Calculated properties

AsIn₂PSe₆Te₂ (P1, triclinic) was studied in PET-OMat-S (machine-learned potential), where its K_0 equals 13 GPa.
Ca₃SeTe₂ (Immm, orthorhombic) was studied in vdW-DF2, where its calculated band gap E_g equals 1.75 eV.
AlPS₃Se (P1, triclinic) ((001)-plane biaxial strain: +0.8%) was studied in r²SCAN, where its lowest zone-centre optic mode frequency (negative when imaginary) equals 82.26 cm-1, its average high-frequency dielectric constant equals 4.958 and its mean long-wavelength refractive index equals 2.227.
Within rVV10, the iron indium boride Fe₂InB₂ (Cmmm, orthorhombic) is found to have a density of states N(E) averaged over approximately E_F ± 0.4 eV of 0.445 states/eV per atom and a max. atomic spin moment m_s of 1.139 Bohr magnetons.
Within GGA-PBEsol, SSeSn (I2₁2₁2₁, orthorhombic) is found to have a cell volume per atom of 29.0 Å³/atom.
Within MACE-MPA-0+D3(BJ) (machine-learned potential), the magnesium cadmium zinc selenide MgCd₂Zn₃Se₆ (Cm, monoclinic) is found to have a shear modulus (VRH average) of 18.04 GPa, a Young's modulus E in the Hill approximation of 48.65 GPa, a ν (Hill average) of 0.348, a polycrystalline longitudinal elastic wave velocity v_l of 3.922 km/s, a polycrystalline transverse sound velocity of 1.893 km/s and a Debye temperature derived from elastic moduli of 215.9 K.
Within WC, the sodium iron sulfide NaFeS₃ (R3̄, rhombohedral) is found to have a cell volume per atom of 18.8 Å³/atom.
Within LDA, the barium lutetium gold oxide Ba₂LuAuO₆ (Fm3̄m, cubic) is found to have a calculated direct band gap of 1.433 eV.
Within GGA-PBEsol, Cd2GeO4 (C2/m) (remark: doubtful) is found to have an average high-frequency dielectric constant of 6.096 and a mean long-wavelength refractive index of 2.469.
beta-BaHfO₈P₂ was studied in SevenNet-0+D3(BJ) (machine-learned potential), where its cell volume per atom equals 15.1 Å³/atom.
Within GGA-PBEsol, Li₃CaRu₂Ga₆ intermetallic (R3m, rhombohedral) is found to have a polycrystalline longitudinal elastic wave velocity v_l of 5.160 km/s, a polycrystalline transverse sound velocity of 2.952 km/s and a Debye temperature derived from elastic moduli of 383.1 K.
Within DD-r²SCANH, BrC₃N (P2₁/m, monoclinic) is found to have a calculated band gap E_g of 6.39 eV.